Calculated properties

Crystal  Space group  System  Theory  Surface energy σ [J/m2]
Li2Ba2PSb  P-6m2  (11-20) surface, 9.4 Å film  PET-OMat-S (machine-learned potential)  0.5